{"formula": "GaBP2", "sg": "P3m1", "case": "-0.5% biaxial strain in the (0001) plane", "xc": "PBE+D3", "calculated E_g (direct) [eV]": 1.073}
{"formula": "cubic Y4MgZnSe8", "sg": "F-43m", "case": "at 0.5 GPa", "xc": "HSE06@PBE", "calculated E_g (direct) [eV]": 1.581}